Computed values

B3LYP-D4/C-PCM with no outer waters gives aqueous [Bi(SO4)(OH)(H2O)5] (distorted pentagonal bipyramidal, singlet, ligand bound by 1 sulfuryl O; ligand, in any protonation state: sulfate) a d(Bi–O_sulfuryl) of 2.361 Å, a Bi–O_OH distance of 2.144 Å, a shortest Bi–O(water) distance of 2.467 Å and a maximum Bi–O distance to coordinated water of 2.821 Å.